Simulation summary

reaction MoO2(acac)2(g) + 3 BH3(g) → Mo(s) + 2 CH2CCHCCH(g) + 3 BH2OH(g) + 3 H2O(g), acac: acetylacetonate by RPBE//rev-vdW-DF2 (remark: this method missed its lab check, putting depositions too far uphill) => electronic reaction energy 3.11 eV, reaction free energy with each gas at 1 bar (200 °C) -0.45 eV, reaction free energy with each gas at 1 bar (300 °C) -1.18 eV, reaction free energy with each gas at 1 bar (400 °C) -1.90 eV
reaction TiCpCl3(g) + SiCl4(g) + 4 H2(g) → TiSi(s) + CpH(g) + 7 HCl(g) by r2SCAN+rVV10//rev-vdW-DF2 (remark: this method missed its lab check, putting depositions too far uphill) => electronic reaction energy 6.69 eV, reaction free energy with each gas at 1 bar (200 °C) 5.17 eV, reaction free energy with each gas at 1 bar (300 °C) 4.85 eV, reaction free energy with each gas at 1 bar (400 °C) 4.53 eV
the reaction W(C6H6)2(g) + 12 N2O(g) → W(s) + C6H6(g) + 6 CO2(g) + 3 H2(g) + 12 N2(g) by r2SCAN+rVV10//rev-vdW-DF2 (remark: this method missed its lab check, putting depositions too far uphill) => electronic reaction energy -30.67 eV, reaction free energy with each gas at 1 bar (200 °C) -37.85 eV, reaction free energy with each gas at 1 bar (300 °C) -39.14 eV, reaction free energy with each gas at 1 bar (400 °C) -40.45 eV
the reaction Ti(N(CH3)2)2Cl2(g) + 4 SiH4(g) → TiSi2(s) + 2 CH3NCH2(g) + 2 SiH3Cl(g) + 6 H2(g) by rev-vdW-DF2 (remark: this method missed its lab check, putting depositions too far uphill) => electronic reaction energy 2.58 eV, reaction free energy with each gas at 1 bar (200 °C) -0.75 eV, reaction free energy with each gas at 1 bar (300 °C) -1.34 eV, reaction free energy with each gas at 1 bar (400 °C) -1.95 eV
reaction 1/2 [RuF5]2(g) + 6 Al(CH3)3(g) → RuAl(s) + 5 Al(CH3)2F(g) + 8 CH3(g) by rev-vdW-DF2 (remark: this method missed its lab check, putting depositions too far uphill) => electronic reaction energy 2.41 eV, reaction free energy with each gas at 1 bar (200 °C) -2.68 eV, reaction free energy with each gas at 1 bar (300 °C) -3.60 eV, reaction free energy with each gas at 1 bar (400 °C) -4.51 eV
reaction Cu(acac)2(g) → Cu(s) + 3/2 Hacac(g) + 1/2 CH2CO(g) + 1/2 C2H2(g) + 1/2 CO(g), Hacac: acetylacetone (enol), acac: acetylacetonate by optB88-vdW//rev-vdW-DF2 (remark: this method missed its lab check, putting depositions too far uphill) => electronic reaction energy 1.74 eV, reaction free energy with each gas at 1 bar (200 °C) -0.01 eV, reaction free energy with each gas at 1 bar (300 °C) -0.33 eV, reaction free energy with each gas at 1 bar (400 °C) -0.65 eV
reaction Mo(CO)6(g) + 8 SiHCl3(g) → MoSi2(s) + 6 SiCl4(g) + 6 CO(g) + 4 H2(g) by r2SCAN+rVV10//rev-vdW-DF2 (remark: this method missed its lab check, putting depositions too far uphill) => electronic reaction energy 3.77 eV, reaction free energy with each gas at 1 bar (200 °C) -0.50 eV, reaction free energy with each gas at 1 bar (300 °C) -1.29 eV, reaction free energy with each gas at 1 bar (400 °C) -2.08 eV
the reaction ScCp2Cl(g) + 10 SiHCl3(g) → ScSi(s) + 6 SiCl4(g) + 3 SiCl2(g) + 5 C2H2(g) + 9/2 H2(g) + HCl(g) by optB88-vdW//rev-vdW-DF2 (remark: this method missed its lab check, putting depositions too far uphill) => electronic reaction energy 17.51 eV, reaction free energy with each gas at 1 bar (200 °C) 11.08 eV, reaction free energy with each gas at 1 bar (300 °C) 9.90 eV, reaction free energy with each gas at 1 bar (400 °C) 8.72 eV
the reaction Ir(acac)(CO)2(g) + 1/2 CH3OH(g) → Ir(s) + Hacac(g) + 1/2 HCHO(g) + 2 CO(g), Hacac: acetylacetone (enol), acac: acetylacetonate by RPBE//rev-vdW-DF2 (remark: this method missed its lab check, putting depositions too far uphill) => electronic reaction energy 1.72 eV, reaction free energy with each gas at 1 bar (200 °C) 0.10 eV, reaction free energy with each gas at 1 bar (300 °C) -0.19 eV, reaction free energy with each gas at 1 bar (400 °C) -0.48 eV
reaction of Ti(C6H6)2 vapor with 18 equiv of H2 gas yielding solid titanium and 12 equiv of CH4 gas by optB88-vdW//rev-vdW-DF2 (remark: this method missed its lab check, putting depositions too far uphill) => electronic reaction energy -12.52 eV, reaction free energy with each gas at 1 bar (200 °C) -6.50 eV, reaction free energy with each gas at 1 bar (300 °C) -5.82 eV, reaction free energy with each gas at 1 bar (400 °C) -5.08 eV
reaction NiCp2(g) + 43/2 O3(g) → Ni(s) + 10 CO2(g) + 7/2 H2(g) + 43/2 O2(g) + 3/2 H2O(g) by RPBE//rev-vdW-DF2 (remark: this method missed its lab check, putting depositions too far uphill) => electronic reaction energy -76.34 eV, reaction free energy with each gas at 1 bar (200 °C) -85.69 eV, reaction free energy with each gas at 1 bar (300 °C) -87.61 eV, reaction free energy with each gas at 1 bar (400 °C) -89.49 eV
the reaction 19 TaN(s) + Ta(N(CH3)2)5(g) → 4 Ta5N6(s) + 5/2 C(s) + 15/2 CH4(g) by rev-vdW-DF2 (remark: this method missed its lab check, putting depositions too far uphill) => electronic reaction energy -7.88 eV, reaction free energy with each gas at 1 bar (200 °C) -13.00 eV, reaction free energy with each gas at 1 bar (300 °C) -13.90 eV, reaction free energy with each gas at 1 bar (400 °C) -14.78 eV
reaction Co(acac)2(g) + 16 N2O(g) → Co(s) + 10 CO2(g) + 7 H2(g) + 16 N2(g), acac: acetylacetonate by rev-vdW-DF2 (remark: this method missed its lab check, putting depositions too far uphill) => electronic reaction energy -34.78 eV, reaction free energy with each gas at 1 bar (200 °C) -47.34 eV, reaction free energy with each gas at 1 bar (300 °C) -49.52 eV, reaction free energy with each gas at 1 bar (400 °C) -51.75 eV
reaction 40/13 ZrAl3(s) + Zr(N(CH3)2)4(g) → 17/13 Al4C3(s) + 4 AlN(s) + 53/13 ZrC(s) + 12 H2(g) by rev-vdW-DF2 (remark: this method missed its lab check, putting depositions too far uphill) => electronic reaction energy -10.34 eV, reaction free energy with each gas at 1 bar (200 °C) -18.18 eV, reaction free energy with each gas at 1 bar (300 °C) -19.25 eV, reaction free energy with each gas at 1 bar (400 °C) -20.35 eV
reaction Rh(EtCp)(chd)(g) + 13 HCOOH(g) → Rh(s) + 26 CO(g) + 43/2 H2(g), chd: 1,3-cyclohexadiene by rev-vdW-DF2 (remark: this method missed its lab check, putting depositions too far uphill) => electronic reaction energy 32.25 eV, reaction free energy with each gas at 1 bar (200 °C) 4.37 eV, reaction free energy with each gas at 1 bar (300 °C) -0.27 eV, reaction free energy with each gas at 1 bar (400 °C) -4.95 eV
the reaction Cu(hfac)2(g) + [AlI3]2(g) + 21/2 H2(g) → CuAl(s) + Al(hfac)I2(g) + CH3CCH(g) + C2H4(g) + 2 H2O(g) + 6 HF(g) + 4 HI(g), hfac: hexafluoroacetylacetonate by r2SCAN+rVV10//rev-vdW-DF2 (remark: this method missed its lab check, putting depositions too far uphill) => electronic reaction energy -0.98 eV, reaction free energy with each gas at 1 bar (200 °C) -2.92 eV, reaction free energy with each gas at 1 bar (300 °C) -3.53 eV, reaction free energy with each gas at 1 bar (400 °C) -4.10 eV
reaction HfBr4(g) + 3 SiH3N(CH3)2(g) → HfSi(s) + 3 HN(CH3)2(g) + 2 SiBr2(g) + 3 H2(g) by optB88-vdW//rev-vdW-DF2 (remark: this method missed its lab check, putting depositions too far uphill) => electronic reaction energy 4.53 eV, reaction free energy with each gas at 1 bar (200 °C) 2.14 eV, reaction free energy with each gas at 1 bar (300 °C) 1.64 eV, reaction free energy with each gas at 1 bar (400 °C) 1.15 eV
the reaction RuF5(g) + 5/6 Al(CH3)3(g) → Ru(s) + 5/6 AlF3(g) + 5/2 CH3F(g) by optB88-vdW//rev-vdW-DF2 (remark: this method missed its lab check, putting depositions too far uphill) => electronic reaction energy -6.24 eV, reaction free energy with each gas at 1 bar (200 °C) -6.80 eV, reaction free energy with each gas at 1 bar (300 °C) -6.94 eV, reaction free energy with each gas at 1 bar (400 °C) -7.06 eV
ZrF4(g) + (7/2) [AlI3]2(g) + (21/2) H2(g) ⟶ ZrAl3(s) + 4 AlF(g) + 21 HI(g) by r2SCAN+rVV10//rev-vdW-DF2 (remark: this method missed its lab check, putting depositions too far uphill) => electronic reaction energy 30.12 eV, reaction free energy with each gas at 1 bar (200 °C) 22.02 eV, reaction free energy with each gas at 1 bar (300 °C) 20.51 eV, reaction free energy with each gas at 1 bar (400 °C) 19.04 eV
the reaction Pt(acac)2(g) + 3/4 (CH3)3CNH2(g) → Pt(s) + 7/4 Hacac(g) + 3/4 CH3C(CH2)NH2(g) + 3/4 C2H4(g) + 1/2 CO(g), Hacac: acetylacetone (enol), acac: acetylacetonate by r2SCAN+rVV10//rev-vdW-DF2 (remark: this method missed its lab check, putting depositions too far uphill) => electronic reaction energy 0.83 eV, reaction free energy with each gas at 1 bar (200 °C) -1.07 eV, reaction free energy with each gas at 1 bar (300 °C) -1.42 eV, reaction free energy with each gas at 1 bar (400 °C) -1.76 eV
the reaction ZrCl4(g) + 2 SiH4(g) → ZrSi2(s) + 2 H2(g) + 4 HCl(g) by r2SCAN+rVV10//rev-vdW-DF2 (remark: this method missed its lab check, putting depositions too far uphill) => electronic reaction energy 3.40 eV, reaction free energy with each gas at 1 bar (200 °C) 1.73 eV, reaction free energy with each gas at 1 bar (300 °C) 1.40 eV, reaction free energy with each gas at 1 bar (400 °C) 1.07 eV
reaction Ni(iPr-dad)2(g) + 15/2 AlI3(g) → NiAl(s) + 13/2 AlI(g) + 6 C2H2(g) + 4 HCN(g) + 16 HI(g), iPr-dad: 1,4-diisopropyl-1,4-diazabutadiene by rev-vdW-DF2 (remark: this method missed its lab check, putting depositions too far uphill) => electronic reaction energy 46.38 eV, reaction free energy with each gas at 1 bar (200 °C) 25.90 eV, reaction free energy with each gas at 1 bar (300 °C) 22.31 eV, reaction free energy with each gas at 1 bar (400 °C) 18.69 eV
reaction Ni(iPr-amd)2(g) + SiH3Cl(g) → NiSi(s) + 2 CH3CH(CH3)NCHCH3(g) + 4/3 CH3CCH(g) + 2 HCN(g) + 10/3 H2(g) + HCl(g), iPr-amd: N,N'-diisopropylacetamidinate by RPBE//rev-vdW-DF2 (remark: this method missed its lab check, putting depositions too far uphill) => electronic reaction energy 4.71 eV, reaction free energy with each gas at 1 bar (200 °C) -1.88 eV, reaction free energy with each gas at 1 bar (300 °C) -3.05 eV, reaction free energy with each gas at 1 bar (400 °C) -4.21 eV
reaction TaCp(CO)4(g) + 2 SiH4(g) → TaSi2(s) + 5/2 C2H4(g) + 4 CO(g) + 3/2 H2(g) by rev-vdW-DF2 (remark: this method missed its lab check, putting depositions too far uphill) => electronic reaction energy 2.12 eV, reaction free energy with each gas at 1 bar (200 °C) -1.27 eV, reaction free energy with each gas at 1 bar (300 °C) -1.98 eV, reaction free energy with each gas at 1 bar (400 °C) -2.68 eV
reaction 1/2 [CoCl2]2(g) + 5/4 Si2H6(g) → CoSi2(s) + 1/2 SiCl4(g) + 15/4 H2(g) by RPBE//rev-vdW-DF2 (remark: this method missed its lab check, putting depositions too far uphill) => electronic reaction energy -3.18 eV, reaction free energy with each gas at 1 bar (200 °C) -4.19 eV, reaction free energy with each gas at 1 bar (300 °C) -4.37 eV, reaction free energy with each gas at 1 bar (400 °C) -4.56 eV
reaction 9 Cu(dmap)2(g) + 15 [AlH(CH3)2]2(g) → Cu9Al4(s) + 18 Al(dmap)(CH3)2(g) + 8 Al(CH3)3(g) + 15 H2(g), dmap: 1-dimethylamino-2-propoxide by RPBE//rev-vdW-DF2 (remark: this method missed its lab check, putting depositions too far uphill) => electronic reaction energy -33.31 eV, reaction free energy with each gas at 1 bar (200 °C) -43.74 eV, reaction free energy with each gas at 1 bar (300 °C) -45.78 eV, reaction free energy with each gas at 1 bar (400 °C) -47.84 eV
reaction Ni(tmeda)Cl2(g) + 3 SiH3N(CH3)2(g) → NiSi2(s) + tmeda(g) + 3 CH3NCH2(g) + SiCl2(g) + 6 H2(g), tmeda: tetramethylethylenediamine by r2SCAN+rVV10//rev-vdW-DF2 (remark: this method missed its lab check, putting depositions too far uphill) => electronic reaction energy 4.97 eV, reaction free energy with each gas at 1 bar (200 °C) -0.28 eV, reaction free energy with each gas at 1 bar (300 °C) -1.20 eV, reaction free energy with each gas at 1 bar (400 °C) -2.12 eV
reaction 2 Ni(iPr-amd)2(g) + 6 Al(CH3)2Cl(g) → Ni2Al3(s) + 3 Al(CH3)Cl2(g) + 2 HiPr-amd(g) + 2 CH3CHCH2(g) + 2 CH3CCH(g) + 2 CH3CN(g) + 7/2 C2H2(g) + 2 HCN(g) + 12 H2(g), HiPr-amd: N,N'-diisopropylacetamidine, iPr-amd: N,N'-diisopropylacetamidinate by rev-vdW-DF2 (remark: this method missed its lab check, putting depositions too far uphill) => electronic reaction energy 19.14 eV, reaction free energy with each gas at 1 bar (200 °C) 2.84 eV, reaction free energy with each gas at 1 bar (300 °C) 0.08 eV, reaction free energy with each gas at 1 bar (400 °C) -2.70 eV
reaction 4 Al(CH3CH(CH2)CH3)3(g) + TiCpCl3(g) → TiAl(s) + 3 AlCl(g) + 12 CH3C(CH2)CH3(g) + 5/3 CH3CCH(g) + 31/6 H2(g) by RPBE//rev-vdW-DF2 (remark: this method missed its lab check, putting depositions too far uphill) => electronic reaction energy 11.90 eV, reaction free energy with each gas at 1 bar (200 °C) -2.18 eV, reaction free energy with each gas at 1 bar (300 °C) -4.73 eV, reaction free energy with each gas at 1 bar (400 °C) -7.28 eV
reaction 5 Ti(CH3)2Cp2(g) + 3/2 Si3H8(g) → Ti5Si3(s) + 10 CpH(g) + 5 C2H4(g) + 3 H2(g) + 3/2 SiH4(g) by RPBE//rev-vdW-DF2 (remark: this method missed its lab check, putting depositions too far uphill) => electronic reaction energy 4.16 eV, reaction free energy with each gas at 1 bar (200 °C) -5.33 eV, reaction free energy with each gas at 1 bar (300 °C) -7.15 eV, reaction free energy with each gas at 1 bar (400 °C) -8.93 eV